| compound | system | method | remark | result |
|---|---|---|---|---|
| missing O atom with S added, near the boundary of amorphous SiO$_{2}$ on amorphous InGaZnO$_{4}$ | 1.3 Å from interface 1 on the amorphous InGaZnO$_{4}$ side | HSE06 | one site in one model; a metastable level; the glass itself may hold the carrier; includes a wider rearrangement of the stack; this method missed its lab check | transition level above valence band of amorphous InGaZnO4 (+4/+3) 2.15 eV; transition level above valence band of amorphous InGaZnO4 (+2/+1) 2.52 eV |
| Ga vacancy (V_Ga) near the interface of an a-Al$_{2}$O$_{3}$ film on a-InGaZnO$_{4}$ | 0.4 Å from interface 1 on the amorphous InGaZnO$_{4}$ side | HSE06 | one site in one model; a metastable level; the glass itself may hold the carrier; includes a wider rearrangement of the stack; this method missed its lab check | transition level above valence band of amorphous InGaZnO4 (+2/+1) 0.55 eV; transition level above valence band of amorphous InGaZnO4 (+1/0) 2.38 eV |